* amorphous Al2O3 with 7.2 OH per nm², reaction [C6H5N]H* + HfCl4 → [C6H5N]HfCl3* + HCl at a full inhibitor layer of aniline (bound by aniline + OH* → C6H6N* + H2O; 4.5 per nm²), less one molecule per cell,, 1.11 nm² cell: r2SCAN+rVV10 (remark: one patch of a glass that a learned potential made; the slab has a lower form) Bader charge of the reacting N atom at the transition state -1.64 e, Bader charge of the reacting H atom at the transition state 0.38 e, Bader charge of the reacting Hf atom at the transition state 2.52 e, Bader charge of the reacting Cl atom at the transition state -0.39 e
* native oxide of tungsten, modeled as amorphous WO₃ with 4.1 OH per nm², reaction Mo(CO)6 → Mo(CO)5* + CO, 1.46 nm² cell, gas at 10 Pa: transition-state theory on HSE06-D3(BJ)//r2SCAN+rVV10 (remark: r2SCAN+rVV10 missed its lab check on sticking probabilities; an approximate top, which may be no true saddle; one patch of a glass that a learned potential made) log10 of the net rate per site in s⁻¹, ignoring competing reactions (150 °C) -8.5, log10 of the net rate per site in s⁻¹, ignoring competing reactions (250 °C) -6.8, log10 of the net rate per site in s⁻¹, ignoring competing reactions (350 °C) -5.7, log10 of the net rate per site in s⁻¹, ignoring competing reactions (450 °C) -4.8
* reaction Ni(iPr-dad)2(g) + 2/3 Si3H8(g) → NiSi2(s) + 4 CH3C(CH2)NH2(g) + 2 C2H4(g) + 2/3 H2(g), iPr-dad: 1,4-diisopropyl-1,4-diazabutadiene: rev-vdW-DF2 (remark: this method missed its lab check, putting depositions too far uphill) electronic reaction energy 0.38 eV, reaction free energy with each gas at 1 bar (200 °C) -3.66 eV, reaction free energy with each gas at 1 bar (300 °C) -4.49 eV, reaction free energy with each gas at 1 bar (400 °C) -5.32 eV
* TaC in Fm-3m, cleavage on the (111) plane: r2SCAN (remark: this method missed its lab check; leaves out plastic flow and lattice trapping) Griffith mode-I fracture toughness (lowest over the crack front's directions) 1.93 MPa m^0.5, Griffith mode-I fracture toughness (highest over the crack front's directions) 1.94 MPa m^0.5
* 4H-carborundum, molybdenum interstitial, net spin 3 μB at charge +3 and 2 μB at charge +2: HISS (remark: the spin is unsure; this method missed its lab check) transition level above valence band (+3/+2) 0.61 eV, transition level below conduction band (+3/+2) 3.07 eV
* β-gallia, substitutional yttrium impurity at the gallium site, on the 4i site with 6 O neighbours at a mean 2.00 Å: r2SCAN with HSE06 band edges only stable charge 0.00 e
* beta-trisilicon tetranitride, substitutional selenium impurity at the nitrogen site, on the N site with 3 Si neighbours at a mean 1.74 Å, net spin 1 μB at charge -2 and 0 μB at charge -3: HSE06 (remark: it has rearranged away from the named sites; one charge is never the lowest (negative U); such energies were too low in their lab check) vertical emission energy if radiative (electron capture at charge -2) 0.30 eV, vertical photoionization energy (electron release from charge -3) 2.71 eV, vertical emission energy if radiative (hole capture at charge -3) 3.06 eV, vertical photoionization energy (hole release from charge -2) 5.47 eV
* gaseous SiH3(CF3), name: (trifluoromethyl)silane: ωB97X-D3(BJ) zero-point energy 1.067 eV, lowest harmonic wavenumber 130 cm-1, highest harmonic wavenumber 2300 cm-1
* N vacancy near the Si₃N₄/polar-Al₀.₂₅Ga₀.₇₅N interfaces, 3.7 Å into the amorphous Si3N4 from interface 2, the N face, (000-1), of Al0.25Ga0.75N against Si3N4, at a site bonded to 3 Si: HISS (remark: one site in one model; includes a wider rearrangement of the stack; the carrier is trapped on other atoms nearby; not converged with the cell's size; the same calculation in HSE06 missed its lab check) transition level above valence band of Al0.25Ga0.75N (0/-1) 2.42 eV
* Σ5 (310)[001] symmetric tilt grain boundary in CsCl-type RuAl: r2SCAN (remark: not checked against measurements) grain boundary energy 1.424 J/m², excess volume per area 0.25 Å
* single Zr atom on free-standing graphene with a four-atom hole made by removing one C and the three atoms bonded to it, whose 6 rim atoms each carry one H, at the transition state for passing through: r2SCAN+rVV10 deformation energy of the sheet 1.51 eV
* Mo in Im-3m, solute Al on the (110) surface, unreconstructed, with the step along [1-11], on the vicinal (5 4 -1) surface with terraces 11.5 Å wide, one Al per 8.1 Å of step, with Al in place of a top-layer Mo atom in the terrace's middle: PBEsol height above the unrelaxed terrace 0.10 Å, shortest Al-Mo distance 2.75 Å